Crystal	Symmetry	Case	Functional	Substitutional energy [eV]
Ti2NbSi6	C222	As substituting for Si (14-fold site), 1 in 24	HSE06 hybrid DFT	-0.23